At the HSE06 level, Ba2ZnO2Br2 (space group #12) shows a calculated E_gap of 5.19 eV.
At the r2SCAN+D3(BJ) level, SO3 (space group #14) (+3% shear strain between [001] and [010]) shows a calculated E_gap of 6.19 eV.
At the DD-RSH-CAM level, CsLiPdF6 (space group #149) shows a calculated E_gap of 9.01 eV.
According to HSE12s, LaMgNi2Ga2 (space group #12) has a calculated E_gap of 0.00 eV.
At the TM level, MnFe2Co3 (space group #123) (+2.4% biaxial strain in the (110) plane) shows a calculated E_gap of 0.00 eV.
At the PBE0 level, Al3AsSb2 (space group #44) (at 1.5 GPa) shows a calculated E_gap of 2.34 eV.
According to HSE06+D3(BJ), Ga3TeSe2 (space group #8) (+0.5% biaxial strain in the (001) plane) has a calculated E_gap of 1.34 eV.
According to PBEsol, FeCo3B2 (space group Fmm2) has a calculated E_gap of 0.00 eV.